Computed values

With r2SCAN meta-GGA, we obtain for PdReN2 (#194) a mass density of 11.96 g/cm^3, an energy relative to competing phases of -127 meV/atom, an atomization energy per atom of 5.47 eV atom⁻¹ and a DOS at the Fermi level of 0.20 per eV per atom. With r2SCAN meta-GGA, we obtain for NiCu2Be3 (#164) a mass density of 6.36 g/cm^3, an energy relative to competing phases of 20 meV/atom, an atomization energy per atom of 4.18 eV atom⁻¹ and a DOS at the Fermi level of 0.32 per eV per atom. Calculations on NbSi (#62) with r2SCAN meta-GGA yield a mass density of 6.54 g/cm^3, an atomization energy per atom of 6.14 eV atom⁻¹ and a DOS at the Fermi level of 0.538 per eV per atom. With r2SCAN meta-GGA, we obtain for BaSrCa2F8 (#139) a mass density of 4.04 g/cm^3, an energy relative to competing phases of 47 meV/atom and an atomization energy per atom of 5.42 eV atom⁻¹. With r2SCAN meta-GGA, we obtain for Fe6Ni16Si7 G-phase a mass density of 7.46 g/cm^3, an energy relative to competing phases of 36 meV/atom, an atomization energy per atom of 5.02 eV atom⁻¹ and a DOS at the Fermi level of 0.64 per eV per atom. Calculations on CuVO4 (#15) with r2SCAN+U yield a mass density of 3.32 g/cm^3 and an energy relative to competing phases of 119 meV/atom. With r2SCAN+rVV10, we obtain for Rb3NbTeS3 (#26) a mass density of 3.47 g/cm^3, an energy relative to competing phases of 24 meV/atom and an atomization energy per atom of 3.96 eV atom⁻¹. Calculations on GeSi2P3 (#83) with r2SCAN meta-GGA yield a mass density of 2.36 g/cm^3, an energy relative to competing phases of 10 meV/atom and an atomization energy per atom of 4.03 eV atom⁻¹. With DFT (PBEsol), we obtain for KMnO2 (Cmcm) a mass density of 2.99 g/cm^3 and an energy relative to competing phases of 102 meV/atom. With r2SCAN meta-GGA, we obtain for Sc3AsSe (#129) a mass density of 4.78 g/cm^3, an energy relative to competing phases of 36 meV/atom, an atomization energy per atom of 4.87 eV atom⁻¹ and a DOS at the Fermi level of 0.61 per eV per atom. With r2SCAN+rVV10, we obtain for RaB2O4 (R-3) a mass density of 4.96 g/cm^3, an energy relative to competing phases of -7 meV/atom and an atomization energy per atom of 6.55 eV atom⁻¹. With r2SCAN meta-GGA, we obtain for BaCu9Al4 (#140) a mass density of 6.50 g/cm^3, an energy relative to competing phases of 38 meV/atom, an atomization energy per atom of 3.87 eV atom⁻¹ and a DOS at the Fermi level of 0.50 per eV per atom. Calculations on RuTa4N3 (#187) with r2SCAN meta-GGA yield a mass density of 14.93 g/cm^3, an energy relative to competing phases of 139 meV/atom, an atomization energy per atom of 7.55 eV atom⁻¹ and a DOS at the Fermi level of 0.44 per eV per atom. With r2SCAN meta-GGA, we obtain for SrGeO3 (P-1) a mass density of 4.59 g/cm^3, an energy relative to competing phases of -40 meV/atom and an atomization energy per atom of 5.36 eV atom⁻¹. As measured, SrGeO3 (P-1) has a density of 4.47 g/cm³ (triclinic, direct density measurement). Calculations on Hf2ON2 (#73) with r2SCAN meta-GGA yield a mass density of 10.51 g/cm^3, an energy relative to competing phases of 10 meV/atom and an atomization energy per atom of 7.49 eV atom⁻¹. With r2SCAN meta-GGA, we obtain for RbZrTi4NbSi10As2 (#25) a mass density of 4.67 g/cm^3, an energy relative to competing phases of 35 meV/atom, an atomization energy per atom of 5.03 eV atom⁻¹ and a DOS at the Fermi level of 0.21 per eV per atom.